Cs3MnF7 (space group P4/mbm) | r2SCAN+U | electron effective mass for density of states calculations: 18 m_0 | effective density of states in the conduction band at 300 K: 2e+21 cm^-3 | separation between the lowest conduction band and the next one of the same spin: 0.00 eV | energy offset to the CBM of the other spin channel: 0.63 eV | m$_{h}$*: 3.1 m_0 | m*$_{DOS}$,h: 16 m_0
triclinic thallium lead manganese chloride (Tl$_{2}$PbMnCl$_{6}$) (space group P$\bar{1}$, no. 2) | r2SCAN+U+rVV10 | electron effective mass for density of states calculations: 1.2 m_0 | effective density of states in the conduction band at 300 K: 3.5e+19 cm^-3 | separation between the lowest conduction band and the next one of the same spin: 0.01 eV | m$_{h}$*: 2.3 m_0 | m*$_{DOS}$,h: 2.8 m_0 | hole effective density of states (Nv) at 300 K: 1.2e+20 cm^-3
triclinic C$_{28}$H$_{28}$CuN$_{2}$O$_{8}$ (space group P$\bar{1}$, no. 2) | r2SCAN+rVV10 | electron effective mass for density of states calculations: 12 m_0 | effective density of states in the conduction band at 300 K: 1e+21 cm^-3 | separation between the lowest conduction band and the next one of the same spin: 1.13 eV | energy offset to the CBM of the other spin channel: 1.11 eV | m$_{h}$*: 4.0 m_0 | m*$_{DOS}$,h: 5.9 m_0
rhombohedral Ni$_{2}$GaSbO$_{6}$ (space group R3, no. 146) | r2SCAN+U | electron effective mass for density of states calculations: 0.32 m_0 | effective density of states in the conduction band at 300 K: 4.5e+18 cm^-3 | separation between the lowest conduction band and the next one of the same spin: 2.08 eV | energy offset to the CBM of the other spin channel: 0.00 eV | m$_{h}$*: 6.7 m_0 | m*$_{DOS}$,h: 13 m_0
CaZn2Ti2O7 (space group Imm2) | DFT (r2SCAN) | electron effective mass for density of states calculations: 7.8 m_0 | effective density of states in the conduction band at 300 K: 5.5e+20 cm^-3 | CB1–CB2 separation: 0.44 eV | m$_{h}$*: 5.3 m_0 | m*$_{DOS}$,h: 7.8 m_0 | hole effective density of states (Nv) at 300 K: 5.4e+20 cm^-3
tetragonal Na$_{2}$HgGeS$_{4}$ (space group I$\bar{4}$, no. 82) | r2SCAN+rVV10 | electron effective mass for density of states calculations: 0.31 m_0 | effective density of states in the conduction band at 300 K: 4.4e+18 cm^-3 | CB1–CB2 separation: 1.61 eV | m$_{h}$*: 2.0 m_0 | m*$_{DOS}$,h: 3.2 m_0 | hole effective density of states (Nv) at 300 K: 1.5e+20 cm^-3
trigonal barium platinum plutonium oxide (BaPtPuO$_{6}$) (space group P$\bar{3}$1c, no. 163) | DFT (r2SCAN) | electron effective mass for density of states calculations: 15 m_0 | effective density of states in the conduction band at 300 K: 1.4e+21 cm^-3 | separation between the lowest conduction band and the next one of the same spin: 0.00 eV | energy offset to the CBM of the other spin channel: 0.63 eV | m$_{h}$*: 8.8 m_0 | m*$_{DOS}$,h: 3.5 m_0
Cs2RhU3O12 (space group R-3m) | DFT (r2SCAN) | electron effective mass for density of states calculations: 8.3 m_0 | effective density of states in the conduction band at 300 K: 6e+20 cm^-3 | separation between the lowest conduction band and the next one of the same spin: 1.04 eV | m$_{h}$*: 3.7 m_0 | m*$_{DOS}$,h: 4.9 m_0 | hole effective density of states (Nv) at 300 K: 2.7e+20 cm^-3
GdCu2ScO4 (space group P-3m1) | DFT (r2SCAN) | electron effective mass for density of states calculations: 2.9 m_0 | effective density of states in the conduction band at 300 K: 1.3e+20 cm^-3 | separation between the lowest conduction band and the next one of the same spin: 0.02 eV | m$_{h}$*: 3.4 m_0 | m*$_{DOS}$,h: 16 m_0 | hole effective density of states (Nv) at 300 K: 1.6e+21 cm^-3
C15H10N4O2 (space group P-1) | r2SCAN+rVV10 | electron effective mass for density of states calculations: 11 m_0 | effective density of states in the conduction band at 300 K: 9e+20 cm^-3 | CB1–CB2 separation: 0.05 eV | m$_{h}$*: 14 m_0 | m*$_{DOS}$,h: 10 m_0 | hole effective density of states (Nv) at 300 K: 8e+20 cm^-3
triclinic CsCuICl$_{6}$ (space group P1, no. 1) | r2SCAN+rVV10 | electron effective mass for density of states calculations: 9.3 m_0 | effective density of states in the conduction band at 300 K: 7.1e+20 cm^-3 | separation between the lowest conduction band and the next one of the same spin: 1.05 eV | energy offset to the CBM of the other spin channel: 1.08 eV | m$_{h}$*: 5.2 m_0 | m*$_{DOS}$,h: 4.1 m_0
monoclinic CsKTiSeS$_{2}$ (space group C2/m, no. 12) | r2SCAN+rVV10 | electron effective mass for density of states calculations: 6.8 m_0 | effective density of states in the conduction band at 300 K: 4.5e+20 cm^-3 | CB1–CB2 separation: 0.77 eV | m$_{h}$*: 2.7 m_0 | m*$_{DOS}$,h: 5.6 m_0 | hole effective density of states (Nv) at 300 K: 3.3e+20 cm^-3
C8H14N2O7 (space group P-1) | r2SCAN+rVV10 | electron effective mass for density of states calculations: 15 m_0 | effective density of states in the conduction band at 300 K: 1.5e+21 cm^-3 | CB1–CB2 separation: 0.01 eV | m$_{h}$*: 4.9 m_0 | m*$_{DOS}$,h: 6.0 m_0 | hole effective density of states (Nv) at 300 K: 3.6e+20 cm^-3
CdGaTaO5 (space group C2/c) | DFT (r2SCAN) | electron effective mass for density of states calculations: 0.43 m_0 | effective density of states in the conduction band at 300 K: 7e+18 cm^-3 | CB1–CB2 separation: 1.04 eV | m$_{h}$*: 2.8 m_0 | m*$_{DOS}$,h: 5.4 m_0 | hole effective density of states (Nv) at 300 K: 3.2e+20 cm^-3
cubic cesium rhodium hydride (Cs$_{3}$RhH$_{6}$) (space group Fm$\bar{3}$m, no. 225) | DFT (r2SCAN) | electron effective mass for density of states calculations: 1.1 m_0 | effective density of states in the conduction band at 300 K: 3e+19 cm^-3 | CB1–CB2 separation: 0.00 eV | m$_{h}$*: 45 m_0 | m*$_{DOS}$,h: 41 m_0 | hole effective density of states (Nv) at 300 K: 6.7e+21 cm^-3
Na3Tl3CrBr8 (space group C2/m) | r2SCAN+U+rVV10 | electron effective mass for density of states calculations: 2.8 m_0 | effective density of states in the conduction band at 300 K: 1.2e+20 cm^-3 | separation between the lowest conduction band and the next one of the same spin: 1.18 eV | energy offset to the CBM of the other spin channel: 0.87 eV | m$_{h}$*: 6.4 m_0 | m*$_{DOS}$,h: 3.3 m_0